HSE06 predicts that BiPbMgScLi2 [R3m] has a calculated E_gap of 1.3 eV.

isotropic Eliashberg theory in r²SCAN predicts that Si2B [I41/amd] (spin-orbit: if heavy) has a T_c (iso. Eliashberg, r2SCAN, incl. any SOC correction) of 0.8 K.

r2SCAN predicts that RbNaAl2C4N8 [P2_12_12] has a shear modulus of 35 GPa and an elastic modulus of 92 GPa.

r2SCAN predicts that the (110) surface of Pd5Au2O8 [P21/c] (remark: may be polar) has a surface formation energy of 1.1 J m⁻².